Calculated properties

Sb₂Te₃ (antimony tritelluride) (Fdd2) | r2SCAN+rVV10 | reflectivity for light of wavelength 450 nm: 66 % | reflectivity for light of wavelength 550 nm: 66 % | reflectivity for light of wavelength 633 nm: 64 % | reflectivity for light of wavelength 650 nm: 64 %
Tl2Ra3O6 (I4/mmm) | DFT (r2SCAN) | reflectivity for light of wavelength 450 nm: 15 % | reflectivity for light of wavelength 550 nm: 17 % | reflectivity for light of wavelength 633 nm: 17 % | reflectivity for light of wavelength 650 nm: 17 %
SrZn2Bi2 (P-3m1) | r2SCAN+rVV10 | reflectivity for light of wavelength 450 nm: 52 % | reflectivity for light of wavelength 550 nm: 46 % | reflectivity for light of wavelength 633 nm: 44 % | reflectivity for light of wavelength 650 nm: 44 %
Pd8GaSb2 (C2/m) | DFT (r2SCAN) | reflectivity for light of wavelength 450 nm: 50 % | reflectivity for light of wavelength 550 nm: 57 % | reflectivity for light of wavelength 633 nm: 60 % | reflectivity for light of wavelength 650 nm: 60 %
Ni₉Fe₂Ti (P4/mmm) | DFT (r2SCAN) | reflectivity for light of wavelength 450 nm: 66 % | reflectivity for light of wavelength 550 nm: 67 % | reflectivity for light of wavelength 633 nm: 68 % | reflectivity for light of wavelength 650 nm: 68 %
Pt₂Ge₃ (P6₃/mmc) | DFT (r2SCAN) | reflectivity for light of wavelength 450 nm: 62 % | reflectivity for light of wavelength 550 nm: 59 % | reflectivity for light of wavelength 633 nm: 61 % | reflectivity for light of wavelength 650 nm: 61 %
Cu₇Pd₂Ca₃ (R3̄m) | DFT (r2SCAN) | reflectivity for light of wavelength 450 nm: 51 % | reflectivity for light of wavelength 550 nm: 54 % | reflectivity for light of wavelength 633 nm: 60 % | reflectivity for light of wavelength 650 nm: 61 %
Ga₄Zn₃PdBa₂ (P4̄m2) | DFT (r2SCAN) | reflectivity for light of wavelength 450 nm: 52 % | reflectivity for light of wavelength 550 nm: 57 % | reflectivity for light of wavelength 633 nm: 62 % | reflectivity for light of wavelength 650 nm: 63 %
La6SeCl8 (R-3) | r2SCAN+rVV10 | reflectivity for light of wavelength 450 nm: 36 % | reflectivity for light of wavelength 550 nm: 43 % | reflectivity for light of wavelength 633 nm: 37 % | reflectivity for light of wavelength 650 nm: 39 %
Sr2Ag2Sn3 (C2/m) | DFT (r2SCAN) | reflectivity for light of wavelength 450 nm: 53 % | reflectivity for light of wavelength 550 nm: 57 % | reflectivity for light of wavelength 633 nm: 58 % | reflectivity for light of wavelength 650 nm: 59 %
MgY₃Ba₃Se₈ (R3̄m) | r2SCAN+rVV10 | reflectivity for light of wavelength 450 nm: 20 % | reflectivity for light of wavelength 550 nm: 16 % | reflectivity for light of wavelength 633 nm: 14 % | reflectivity for light of wavelength 650 nm: 14 %
Y₅Se₆ (C2/m) | r2SCAN+rVV10 | reflectivity for light of wavelength 450 nm: 13 % | reflectivity for light of wavelength 550 nm: 5 % | reflectivity for light of wavelength 633 nm: 19 % | reflectivity for light of wavelength 650 nm: 28 %